crystal  space group  system  functional  remark  result
clean W(100)  -  one impact of a neutral 25 eV He atom, incidence along the surface normal, impact parameter 1.08 Å with respect to first-layer W and 1.44 Å with respect to W at 1.5 Å depth, surface temperature 0 K, depth counted downward from the top host atom  r²SCAN molecular dynamics  one trajectory, not a mean  kinetic energy of the slab (at 39.8 fs) 3.35 eV; kinetic energy of the slab (at 81.1 fs) 1.14 eV
one added water molecule (whole or as two hydroxyls) in amorphous In-Ga-Zn oxide (In:Ga:Zn = 1:4:1)  -  at a site beside a void where it rests at charge 0 as two hydroxyls, with O bonded to In at 2.10 Å, In at 2.20 Å, and O bonded to Zn at 1.97 Å, In at 2.16 Å, Fermi level at the conduction band minimum, against water vapour  HISS  a learned potential made the glass; not checked against measurements, and a related check on crystals missed; without dispersion; one site in one model  formation energy (charge 0) -1.17 eV
quartz (silica)  P3221  carbon replacing oxygen (C_{O}), charge-state-specific ground-state geometry  DD-r²SCAN  not checked against measurements  transition level above valence band (-1/-2) 7.70 eV; pressure coefficient of the transition level's height above the valence band (-1/-2) -38 meV/GPa; pressure coefficient of the transition level's depth below the conduction band (-1/-2) 167 meV/GPa
amorphous In-Zn oxide (In:Zn = 2:1)  -  Zn atom (bonded to 4 O and 1 H; to 5 O without the defect; 1.74 Å from the defect) at interstitial H (charge -1; as H on metal; nearest metals Zn at 1.6 Å, Zn at 1.7 Å, In at 3.0 Å, Zn at 3.3 Å and In at 3.4 Å)  HSE06 on r²SCAN geometries  such values missed their lab check; a learned potential made the glass; usually not the lowest form at this charge  quadrupole coupling C_Q of ⁶⁷Zn 12.5 MHz
isolated system of one neutral magnesium atom and one neutral silver atom  -  lowest-energy state found, with respect to the isolated atoms  scalar-relativistic LDA  not checked against measurements  interaction energy (0.5 Å apart) 1080.4 eV; interaction energy (0.6 Å apart) 613.2 eV; interaction energy (0.7 Å apart) 370.1 eV; interaction energy (0.8 Å apart) 233.5 eV; interaction energy (0.9 Å apart) 150.6 eV; interaction energy (1 Å apart) 96.22 eV
neutral loss of CO on electron ionization of gaseous AuCl(CO) (products: AuCl⁺ + CO + 2 e⁻)  -  -  PBE0-D3(BJ)//ωB97X-D3(BJ)  not checked against measurements  thermochemical threshold energy at 0 K 12.73 eV
W_2 on clean ZrN(100)  -  lowest-energy structure lying parallel to the surface  r²SCAN+rVV10  -  shortest W-W distance within the cluster 2.40 Å; shortest distance to a surface N atom 1.98 Å; net Bader charge on the cluster -0.56 e; net Hirshfeld spin moment on the cluster 1.8 μB; adhesion energy against the free cluster frozen in this shape (positive if bound) 6.92 eV
non-crystalline InGaZnO4 formed by cooling at 270 kelvin per picosecond  -  Zn atom (bonded to 4 O at 1.92 to 1.99 Å), non-defective cell, melt-quench realization 7  HSE06 on r²SCAN geometries  such values missed their lab check; a learned potential made the glass  quadrupole coupling C_Q of ⁶⁷Zn 18.0 MHz